With ωB97X-D3(BJ), we obtain for the gas-phase protolysis of the zirconium complex Zr(N(CH3)2)4 by N2H4 to give Zr(N(CH3)2)3(NH2NH) + HN(CH3)2 a Zr-N distance (reacting bond in the first reactant) of 2.05 Å, a Zr-N Mayer bond order (reacting bond in the first reactant) of 0.90, a Hirshfeld charge on the Zr in the first reactant of 0.67 e, a H-N distance (reacting bond in the second reactant) of 1.02 Å and a H-N Mayer bond order (reacting bond in the second reactant) of 0.99.